According to r²SCAN, trigonal MgPbSe3Sn(11-20) surface (space group P3m1, no. 156) (4.1 Å film) has an E_surf of 0.16 J/m2.

According to r²SCAN, C40 tantalum digermanide(0001) surface (6.7 Å film) has an E_surf of 1.93 J/m2.

According to LDA, tetragonal SbY2(100) surface (space group P4/nmm, no. 129) (4.4 Å film) (remark: doubtful: it includes the strain energy of another functional's geometry) has an E_surf of 1.20 J/m2.

According to HISS, the (100) surface of InGa3 (space group I4/mmm) (10.2 Å film) (remark: doubtful: it includes the strain energy of another functional's geometry) has an E_surf of 0.55 J/m2.

According to LDA, tetragonal NbTi2(001) surface (space group I4/mmm, no. 139) (8.7 Å film) (remark: doubtful: it includes the strain energy of another functional's geometry) has an E_surf of 1.88 J/m2.

According to AM05, the (11-20) surface of TiS (space group P63/mmc) (4.8 Å film) (remark: doubtful: it includes the strain energy of another functional's geometry) has an E_surf of 1.41 J/m2.

According to r²SCAN+SOC, orthorhombic AgAu2CuSn2(110) surface (space group Cmme, no. 67) (10.6 Å film) (remark: doubtful: it includes the strain energy of another functional's geometry) has an E_surf of 0.69 J/m2.

At the PBEsol level, monoclinic AuNaSe2(010) surface (space group P21/c, no. 14) (8.4 Å film) shows an E_surf of 0.57 J/m2.